DFT results

Calculations on NaAu(CN3S2)2·3H2O [P-1] with r2SCAN+rVV10 yield an elastic constant C24 of 4.0 GPa, an elastic constant C25 of 0.7 GPa, an elastic constant C26 of -0.9 GPa, an elastic constant C34 of -4.3 GPa, an elastic constant C35 of -2.7 GPa and an elastic constant C36 of -0.4 GPa.
Calculations on C22H10Br2F4 [P-1] with r2SCAN+rVV10 yield an elastic constant C11 of 17.8 GPa, an elastic constant C12 of 3.8 GPa, an elastic constant C13 of 5.4 GPa, an elastic constant C22 of 27.8 GPa, an elastic constant C23 of 7.5 GPa and an elastic constant C33 of 33.1 GPa.
With DFT-r2SCAN, we obtain for TaNi4Ga [C2/m] an elastic constant C11 of 357 GPa, an elastic constant C12 of 169 GPa, an elastic constant C13 of 118 GPa, an elastic constant C22 of 335 GPa, an elastic constant C23 of 142 GPa and an elastic constant C33 of 378 GPa.
Calculations on MnGeSe3 [R-3] with r2SCAN+rVV10 yield an elastic constant C11 of 100 GPa, an elastic constant C12 of 40.9 GPa, an elastic constant C13 of 16.6 GPa, an elastic constant C33 of 35.9 GPa, an elastic constant C44 of 5.4 GPa and an elastic constant C14 of 1.2 GPa.